monoclinic CuAlTeS [Cc]; r2SCAN; second-order elastic constant C$_{46}$: -1.0 GPa
monoclinic CrPSe$_{3}$ [P2$_{1}$/m]; r2SCAN+rVV10; second-order elastic constant C$_{11}$: 101 GPa; second-order elastic constant C$_{12}$: 43.7 GPa; second-order elastic constant C$_{13}$: 8.8 GPa; second-order elastic constant C$_{22}$: 113 GPa; second-order elastic constant C$_{23}$: 8.6 GPa; second-order elastic constant C$_{33}$: 34.9 GPa